Simulation summary

## the gas-phase protolysis In(NH2)Cl2 + NH3 → In(NH2)2Cl + HCl
ωB97X-D3(BJ) results
In–N internuclear separation for the new bond in the first-listed product: 2.00 Å
Mayer bond order of the new In-N bond in the first product: 1.11
Hirshfeld partial charge on the In atom of the first product: 0.69 e
new H–Cl bond length in the second product: 1.28 Å
Mayer's bond order for the new hydrogen-chlorine bond in the second-listed product: 0.99